First-principles data

When Cu2OCl2 (Fddd, No. 70) is calculated with r2SCAN, the formation energy is -0.76 eV/atom. In experiments on Cu2OCl2 (Fddd), the formation enthalpy is -384.65 kJ/mol (298 K).
When ZrPb3 (Pm-3m, No. 221) (no spin) is calculated with r2SCAN, the formation energy is 0.10 eV/atom.
We ran r2SCAN on Fe4Mo7N12 (P1) and found that its formation energy is -0.46 eV/atom.
When Os3Ir2Cu3 (P-6m2, No. 187) is calculated with r2SCAN, the formation energy is 0.07 eV/atom.
When Ta4W4Mo (P-3m1) is calculated with r2SCAN, the formation energy is -0.14 eV/atom.
We ran r²SCAN+U on CsVTcO5 (P21/m, No. 11) and found that its formation energy is -2.12 eV/atom.
We ran r²SCAN+U on Na2CoO3 (Fddd) and found that its formation energy is -1.40 eV/atom.
When KAg2F7 (C2, No. 5) is calculated with BEEF-vdW, the formation energy is -1.53 eV/atom.
When Ge2As2Te5 (P-3m1, No. 164) is calculated with r²SCAN+D4, the formation energy is 0.01 eV/atom.
When Li2VBeH6 (P-1, No. 2) is calculated with r2SCAN, the formation energy is -0.30 eV/atom.
When CdAl2Te4 (I-42m) is calculated with HSEsol, the formation energy is -0.56 eV/atom.
When CsNaO (R-3m) is calculated with vdW-DF3-opt2, the formation energy is -1.25 eV/atom.
When Li2BaSi (Pmmn, No. 59) is calculated with PBE, the formation energy is -0.29 eV/atom.
When TaVSi (I4/mmm, No. 139) is calculated with r2SCAN, the formation energy is -0.61 eV/atom.
We ran HSEsol on CsKNaSb (P-3m1, No. 164) and found that its formation energy is -0.50 eV/atom.
We ran r²SCAN+rVV10 on Cs2LiScI6 (P-3m1, No. 164) and found that its formation energy is -1.61 eV/atom.